First-principles data

r²SCAN predicts that LaNi4As3 [P4/mmm, no. 123] has a heat of formation of -0.60 eV/atom.